Computed values

Formula & Symmetry & Functional & Atomic volume [Å³ per atom] \\
\hline
MgZn$_4$Se$_4$Te & Cm & HSE06 & 25 \\
FeSbSe & P2$_1$/c & PBEsol & 17 \\